Sr2Ru4Ge2AsP (Amm2), -2% biaxial strain in the (100) plane by PBEsol → lowest optical phonon at the zone centre (negative if imaginary) 115.0 cm⁻¹
Li$_2$RbSbBr$_6$ (R-3), biaxial ε$_∥$ = -1.6%, (0001) plane by vdW-DF-cx → lowest optical phonon at the zone centre (negative if imaginary) 41.12 cm⁻¹
Ir$_2$NbZr$_2$ (Immm), using the Zr$_2$NbCo$_2$ cell parameters by PBEsol → lowest optical phonon at the zone centre (negative if imaginary) 43.30 cm⁻¹
VPt3 (Pm-3m), +2% uniaxial strain along [111] by vdW-DF-cx → lowest optical phonon at the zone centre (negative if imaginary) 105.1 cm⁻¹
Co2Zn2Ge (P-3m1), -2.4% uniaxial strain along [11-20] by MACE-MPA-0 (machine-learned potential) → lowest optical phonon at the zone centre (negative if imaginary) 115.8 cm⁻¹
ZnAg$_2$GeTe$_4$ (I-4) by r²SCAN → lowest optical phonon at the zone centre (negative if imaginary) 27.63 cm⁻¹, mean lattice thermal conductivity at 300 K 1.528 W/(m K), lattice thermal conductivity across the c axis at 300 K 1.514 W/(m K), mean lattice thermal conductivity at 300 K with a single isotope of each element 1.536 W/(m K)
SrBaS$_2$O$_8$ (R-3), under an applied pressure of 10 GPa by PBEsol → lowest optical phonon at the zone centre (negative if imaginary) -31.67 cm⁻¹
Ta$_2$Ca$_3$O$_8$ (C2/m) by r²SCAN+D3(BJ)-ATM → lowest optical phonon at the zone centre (negative if imaginary) 50.49 cm⁻¹, mean electronic relative permittivity 3.376, long-wavelength refractive index (mean over directions) 1.837
SnAlAgS$_4$ (I-4) by PBEsol → lowest optical phonon at the zone centre (negative if imaginary) 58.06 cm⁻¹
CuPdScGe$_2$ (I-4m2), biaxial ε$_∥$ = -3.6%, (001) plane by PBEsol → lowest optical phonon at the zone centre (negative if imaginary) 98.01 cm⁻¹
ZnCd$_4$Se$_2$Te$_3$ (R3m) by PET-OMat-S (machine-learned potential) → lowest optical phonon at the zone centre (negative if imaginary) 22.47 cm⁻¹
Co$_3$CdGe$_2$ (P6/mmm) by MACE-MPA-0 (machine-learned potential) → lowest optical phonon at the zone centre (negative if imaginary) 60.35 cm⁻¹
R-Nb2O5 (C2/m), -1% uniaxial strain along [010] by PBEsol → lowest optical phonon at the zone centre (negative if imaginary) 117.6 cm⁻¹, mean electronic relative permittivity 5.230, long-wavelength refractive index (mean over directions) 2.287; vs experimental value: unstrained Nb2O5 (B, C2/c): refractive index = 2.64 (at 632.8 nm)
Pb2Sn2Se2TeS (Cm), +0.8% uniaxial strain along [010] by PBEsol (remark: doubtful: this method may have relaxed the cell to another structure than the given one) → lowest optical phonon at the zone centre (negative if imaginary) 24.68 cm⁻¹
BiY$_6$O$_{12}$ (R-3), -2.4% strain along [0001], no Poisson relaxation by MACE-MPA-0 (machine-learned potential) → lowest optical phonon at the zone centre (negative if imaginary) 112.8 cm⁻¹
InYLiCa (F-43m) by r²SCAN → lowest optical phonon at the zone centre (negative if imaginary) 113.0 cm⁻¹